Formula; Space group; Case; Method; Remark; Highest phonon wavenumber at q = 0 (without LO–TO splitting) [1/cm]
FeOPdTe; P4/nmm; [110] axis strained uniaxially by -1%; GGA-PBEsol; without LO-TO splitting; 575
Mg2Cd3S4Se; Imm2; +1.5% biaxial strain in the (001) plane; r²SCAN; without LO-TO splitting; 360
Ag2LiO6Sc3; C2/m; -; MACE-MPA-0 (machine-learned potential); without LO-TO splitting; 602
NaRhSe2; R-3m; -; MACE-MPA-0 (machine-learned potential); without LO-TO splitting; 193